DFT results

crystal; method; work of separation [J/m²]; shortest distance across [Å]; interface dipole [eV]
Pna2_1 ZnSiN2(010) on Fd-3m Si(110); r²SCAN+rVV10; 2.55; 1.78; -0.516
Pnma GeSe(100) on C2 BaTi2O5(10-1); r²SCAN+rVV10; 0.860; 1.88; 1.33